Calculated properties

crystal  symmetry  system  theory  DOS near EF (about ±0.4 eV) [states/eV per atom]
MoReS2Te2  Imm2, orthorhombic  substitutional phosphorus on the sulfur site (next to 1 Mo and 2 Re), dopant: P, 25%  r2SCAN  0.509
PdNiSi2  Pmn21, orthorhombic  substitutional cobalt on the palladium site, on 1 of 8 sublattice sites  PBEsol  0.285
FeB-type TiSi  Pnma, orthorhombic  -  PW91  0.426
ordered W0.5Mo0.5N  P3m1, trigonal  substitutional oxygen on the nitrogen site (site 4 of 4), dopant: O, 6.25%  WC  0.408